Computed values

Q: What does r²SCAN+rVV10 give for w-AlN:Lu with Lu at 16.7% of cation sites (film orientation (0001), +3% biaxial strain, Al40Lu8N48 simulation cell, one quasi-random structure) (remark: the same calculation in HSE06 missed its lab check)?
A: The computed energy gap (counting any defect levels) is 3.6 eV.